DFT results

compound	case	functional	remark	log10 θ_eq of the intact molecule at 250 °C, neglecting reactions
Ru(0001) (clean surface)	tricarbonyl(trimethylenemethane)ruthenium adsorbed on a full inhibitor layer of (dimethylamino)trimethylsilane (bound by SiMe3(NMe2) → SiC5H14N* + ½ H2; 1.9 per nm²), 1.57 nm² cell, gas at 10 Pa	transition-state theory on r2SCAN+rVV10	not checked against measurements; it binds more strongly between the inhibitors; with estimated vibrations	-10.1
θ-TaN(0001) surface with NH at full coverage in place of the next N layer	MoF6 adsorbed, 0.89 nm² cell, gas at 10 Pa	transition-state theory on rev-vdW-DF2//r2SCAN+rVV10	not checked against measurements; includes a rearrangement of the surface; its electronic state is in doubt	-4.0